DFT results

compound & space group & method & result \\
\hline
BeAlCrSe$_{4}$ & Imma, #74 & DFT-PBEsol & maximum local moment m$_{max}$ 2.66 μB; saturation magnetization 0.00 T; FM stabilisation energy against the most favourable competing order -22 meV per magnetic atom \\
Ba2Mn3GaAs4 & C222 & DFT-r2SCAN & maximum local moment m$_{max}$ 4.00 μB; saturation magnetization 0.25 T; abs(P(E$_{F}$)) 37 %; FM stabilisation energy against the most favourable competing order -244 meV per magnetic atom \\
Fe$_{5}$TiO$_{9}$ & P3c1, #158 & DFT-r2SCAN & maximum local moment m$_{max}$ 3.72 μB; saturation magnetization 0.00 T; abs(P(E$_{F}$)) 0.00 %; FM stabilisation energy against the most favourable competing order -217 meV per magnetic atom \\
Ta$_{2}$V$_{4}$O$_{9}$ & P$\bar{1}$, #2 & r2SCAN+U & maximum local moment m$_{max}$ 2.09 μB; saturation magnetization 0.00 T; FM stabilisation energy against the most favourable competing order -217 meV per magnetic atom \\